We ran DFT (PBEsol) on (11-26)[1-100] symmetric tilt grain boundary in hcp Hf (remark: not checked against measurements; a lower structure may exist) and found that its separation work is 3.52 J/m2.
We ran hybrid DFT (HSE06) on the Σ67 (337)[1-10] symmetric tilt grain boundary in rock-salt MgO (remark: not checked against measurements) and found that its separation work is 2.04 J/m2.